- Ca5Ge3O11 in P-1, Sn substituting for Ge (site 2 of 3), 1 in 6: DFT-PBEsol substitution energy 1.42 eV
- Zr5C3Sn2 in C2/m, S replacing C (SC) (site 2 of 2), 1 out of 9: PET-OMat-S (machine-learned potential) substitution energy -0.59 eV